DFT results

compound & symmetry & system & method & theoretical direct gap E$_g$,dir [eV] & measured \\
\hline
Ba$_2$SrTi$_3$O$_9$ & P4mm & - & DFT-HSE06 & 3.547 & - \\
SrPbAsBr & Pmm2 & - & HSE06@PBE & 1.620 & - \\
Zn$_2$SeTe & P$\bar{4}$m2 & - & HSE06@PBE & 1.878 & ZnSe0.5Te0.5 (alloy, F-43m): band gap = 2.12 eV \\
SnGe$_4$Si$_7$ & Cm & - & HSE06@PBE & 0.989 & - \\
CdSn$_3$O$_4$ & - & 2D sheet & GLLB-SC & 3.514 & - \\
B$_2$CS & R3m & at 1.5 GPa & DFT-PBEsol & 2.796 & - \\
Pb2ZrTiO6 & Pmm2 & - & DFT-HSE06 & 3.705 & - \\
CsGaS$_2$-mC16 & C2/c & (001)-plane biaxial strain: +2.4%, cell clamped out of plane & DFT-PBE & 2.903 & - \\
CdHgS$_2$ & P$\bar{4}$m2 & in the unit cell of CdHgSe$_2$ & PBE0 & 1.420 & - \\
3C-silicon carbide & - & - & DFT-HSE06 & 5.756 & smallest direct gap = 6.0 eV (3C, 298 K) \\
B$_3$PAsSb & P3m1 & - & HSE06@PBE & 2.239 & - \\
WMoO$_6$ & Pc & - & DFT-PBEsol & 1.802 & - \\